## rearranged form of amorphous InGaZnO4 with OH, after adsorbing 3.4 HCl per nm², reaction HCl(g) → HCl(surface, split or whole), 1.16 nm² cell
rev-vdW-DF2//r²SCAN+rVV10 results
remark: not checked against measurements; a rebuilt layer, which a real surface needn't reach; one patch of a glass that a learned potential made
mean reaction energy (from zero up to this coverage): -1.51 eV
mean reaction energy (from 1.7 per nm² up to this coverage): -1.31 eV

## OH-terminated α-quartz SiO2(0001) (9.7 geminal OH per nm²) after uptake of 1.4 HF per nm², reaction HF(g) → HF(surface, split or whole), 1.44 nm² surface cell
(RPA+rSE)@PBEsol//r²SCAN+rVV10 results
remark: not checked against measurements
mean reaction energy (from zero up to this coverage): -0.71 eV

## rearranged hydroxyl-terminated (OH) hexagonal La2O3(0001) slab in which Br atoms replace 10.0 OH groups per nm², reaction OH(surface) + 1/2 Br2(g) → Br(surface) + 1/2 O2(g) + 1/2 H2(g), 1.20 nm² surface cell
HSE06//r²SCAN+rVV10 results
remark: not checked against measurements; a rebuilt layer, which a real surface needn't reach
mean reaction energy (from zero up to this coverage): 1.20 eV

## rearranged form of fluorinated rutile TiO2(110), with terminal F and bridging F, after adsorbing 1.7 HF per nm², reaction HF(g) → HF(surface, split or whole), 1.15 nm² cell
RPBE//r²SCAN+rVV10 results
remark: not checked against measurements; a rebuilt layer, which a real surface needn't reach; sensitive to the slab's thickness
mean reaction energy (from zero up to this coverage): -0.53 eV
mean reaction energy (from 0.9 per nm² up to this coverage): -0.83 eV

## rearranged form of fluorinated β-Ga2O3(010), with terminal F and bridging F, after replacing 0.7 O per nm² by 2 F each, reaction O(surface) + 2 HF(g) → 2 F(surface) + H2O(g), 1.37 nm² surface cell
rev-vdW-DF2//r²SCAN+rVV10 results
remark: not checked against measurements
mean reaction energy (from zero up to this coverage): -0.53 eV

## Si(111) with one H on every top Si atom after H→Br exchange of 0.9 per nm², reaction H(surface) + 1/2 Br2(g) → Br(surface) + 1/2 H2(g), 1.15 nm² surface cell
HSE06//r²SCAN+rVV10 results
remark: r2SCAN+rVV10 missed its lab check on metals
mean reaction energy (from zero up to this coverage): -1.28 eV

## TiN(111), with a full layer of O in the places of the next N, after adsorbing 12.9 F per nm², reaction 1/2 F2(g) → F(surface), 0.93 nm² cell
RPBE//r²SCAN+rVV10 results
remark: not checked against measurements; a rebuilt layer, which a real surface needn't reach
mean reaction energy (from zero up to this coverage): -3.26 eV
mean reaction energy (from 9.7 per nm² up to this coverage): -2.91 eV

## initially bare Cu(110), after adsorbing 16.7 N per nm², reaction N(g) → N(surface), 0.72 nm² cell
RPBE//r²SCAN+rVV10 results
remark: r2SCAN+rVV10 missed its lab check; a rebuilt layer, which a real surface needn't reach; the slab may be too thin
mean reaction energy (from zero up to this coverage): -3.73 eV

## single-layer MoS2 with 8.6 adsorbed H atoms per nm², reaction H(g) → H(surface), 1.40 nm² surface cell
r²SCAN+rVV10 results
remark: not checked against measurements; a rebuilt layer, which a real surface needn't reach
mean reaction energy (from zero up to this coverage): -1.44 eV

## initially clean AlN(10-10) with 2.2 adsorbed HF molecules per nm², reaction HF(g) → HF(surface, split or whole), 0.93 nm² surface cell
HSE06//r²SCAN+rVV10 results
remark: not checked against measurements
mean reaction energy (from zero up to this coverage): -3.70 eV
mean reaction energy (from 1.1 per nm² up to this coverage): -3.93 eV

## Ge(111), with one H on each top Ge atom, after replacing 2.4 H per nm² by I, reaction H(surface) + 1/2 I2(g) → I(surface) + 1/2 H2(g), 1.25 nm² cell
HSE06//r²SCAN+rVV10 results
remark: r2SCAN+rVV10 missed its lab check on metals
mean reaction energy (from zero up to this coverage): -0.88 eV

## hydroxylated bixbyite In2O3(111), with 3.4 bridging OH per nm², after adsorbing 3.4 HF per nm², reaction HF(g) → HF(surface, split or whole), 1.78 nm² cell
HSE06//r²SCAN+rVV10 results
remark: not checked against measurements; a rebuilt layer, which a real surface needn't reach
mean reaction energy (from zero up to this coverage): -1.31 eV
mean reaction energy (from 2.3 per nm² up to this coverage): -1.18 eV

## Al(111) slab, initially bare, with N surface coverage of 10.9 atoms per square nanometre, reaction NH3(g) → N(surface) + 3/2 H2(g), 0.83 nm² surface cell
r²SCAN+rVV10 results
remark: this method missed its lab check; a rebuilt layer, which a real surface needn't reach
mean reaction energy (from zero up to this coverage): -1.05 eV

## initially bare Mo(110), after adsorbing 3.6 S per nm², reaction 1/2 S2(g) → S(surface), 0.84 nm² cell
r²SCAN+rVV10 results
remark: this method missed its lab check
mean reaction energy (from zero up to this coverage): -4.13 eV
mean reaction energy (from 1.2 per nm² up to this coverage): -4.20 eV

## Pt(111) slab, initially bare, with I surface coverage of 5.0 atoms per square nanometre, reaction I(g) → I(surface), 0.80 nm² surface cell
rev-vdW-DF2//r²SCAN+rVV10 results
remark: r2SCAN+rVV10 missed its lab check; r2SCAN+rVV10's magnetism here may be an artefact
mean reaction energy (from zero up to this coverage): -2.76 eV

## NiAl (110) surface, bare before adsorption, with 8.7 × 10¹⁴ I atoms/cm² adsorbed, reaction HI(g) → I(surface) + 1/2 H2(g), 0.92 nm² surface cell
RPBE//r²SCAN+rVV10 results
remark: r2SCAN+rVV10 missed its lab check; a rebuilt layer, which a real surface needn't reach
mean reaction energy (from zero up to this coverage): -0.73 eV

## Ag(111) slab, initially bare, with Cl surface coverage of 4.6 atoms per square nanometre, reaction HCl(g) → Cl(surface) + 1/2 H2(g), 0.86 nm² surface cell
rev-vdW-DF2//r²SCAN+rVV10 results
remark: r2SCAN+rVV10 missed its lab check
mean reaction energy (from zero up to this coverage): -0.82 eV

## initially bare β-Si3N4(10-10) after 4.5 substitutions per nm², each of 3 O for 2 N, reaction 2 N(surface) + 3/2 O2(g) → 3 O(surface) + N2(g), 1.32 nm² surface cell
rev-vdW-DF2//r²SCAN+rVV10 results
remark: not checked against measurements; a rebuilt layer, which a real surface needn't reach; the slab may be too thin
mean reaction energy (from zero up to this coverage): -11.73 eV

## HF-treated amorphous HfO2 (bare before treatment, 15.1 HF/nm² adsorbed), reaction HF(g) → HF(surface, split or whole), 1.20 nm² surface cell
rev-vdW-DF2//r²SCAN+rVV10 results
remark: not checked against measurements; a rebuilt layer, which a real surface needn't reach; one patch of a glass that a learned potential made
mean reaction energy (from zero up to this coverage): -1.23 eV
mean reaction energy (from 10.0 per nm² up to this coverage): -0.93 eV

## Ru(0001) slab, initially bare, with S surface coverage of 15.9 atoms per square nanometre, reaction S(g) → S(surface), 0.76 nm² surface cell
rev-vdW-DF2//r²SCAN+rVV10 results
remark: r2SCAN+rVV10 missed its lab check; a rebuilt layer, which a real surface needn't reach
mean reaction energy (from zero up to this coverage): -4.42 eV

## surface obtained from clean α-Al2O3(0001) by exchanging 2.9 O/nm² for 2 Cl apiece, reaction O(surface) + 2 HCl(g) → 2 Cl(surface) + H2O(g), 1.37 nm² surface cell
r²SCAN+rVV10 results
remark: not checked against measurements
mean reaction energy (from zero up to this coverage): -1.50 eV
mean reaction energy (from 0.7 per nm² up to this coverage): -1.44 eV

## hydroxylated wurtzite ZnO(0001), with 5.6 bridging OH per nm², after replacing 5.5 OH per nm² by F, reaction OH(surface) + HF(g) → F(surface) + H2O(g), 1.08 nm² cell
rev-vdW-DF2//r²SCAN+rVV10 results
remark: not checked against measurements; the polar slab has an unscreened field
mean reaction energy (from zero up to this coverage): -0.32 eV
mean reaction energy (from 3.7 per nm² up to this coverage): -0.21 eV

## RuAl (110) surface, bare before adsorption, with 4.0 × 10¹⁴ H atoms/cm² adsorbed, reaction 1/2 H2(g) → H(surface), 1.00 nm² surface cell
RPBE//r²SCAN+rVV10 results
remark: r2SCAN+rVV10 missed its lab check; r2SCAN+rVV10's magnetism here may be an artefact
mean reaction energy (from zero up to this coverage): -0.55 eV
mean reaction energy (from 1.0 per nm² up to this coverage): -0.57 eV

## fluorinated (111) surface of MgO bearing 13.1 bridging F per nm², following replacement of 6.6 O per nm² by 2 F apiece, reaction O(surface) + 2 HF(g) → 2 F(surface) + H2O(g), 0.92 nm² surface cell
rev-vdW-DF2//r²SCAN+rVV10 results
remark: not checked against measurements; a rebuilt layer, which a real surface needn't reach
mean reaction energy (from zero up to this coverage): -1.67 eV
mean reaction energy (from 4.4 per nm² up to this coverage): -1.92 eV

## initially bare monoclinic ZrO2 (-111) surface at a HBr coverage of 6.8 nm⁻², reaction HBr(g) → HBr(surface, split or whole), 1.33 nm² surface cell
RPBE//r²SCAN+rVV10 results
remark: not checked against measurements; a rebuilt layer, which a real surface needn't reach
mean reaction energy (from zero up to this coverage): -0.54 eV
mean reaction energy (from 5.3 per nm² up to this coverage): 0.43 eV

## InP (110) surface, bare before adsorption, with 5.4 × 10¹⁴ Cl atoms/cm² adsorbed, reaction 1/2 Cl2(g) → Cl(surface), 1.47 nm² surface cell
rev-vdW-DF2//r²SCAN+rVV10 results
remark: r2SCAN+rVV10 missed its lab check on metals; a rebuilt layer, which a real surface needn't reach
mean reaction energy (from zero up to this coverage): -1.80 eV
mean reaction energy (from 4.1 per nm² up to this coverage): -1.64 eV

## initially clean GaN(10-10) with 2.0 adsorbed HF molecules per nm², reaction HF(g) → HF(surface, split or whole), 0.99 nm² surface cell
HSE06//r²SCAN+rVV10 results
remark: not checked against measurements
mean reaction energy (from zero up to this coverage): -2.84 eV
mean reaction energy (from 1.0 per nm² up to this coverage): -3.05 eV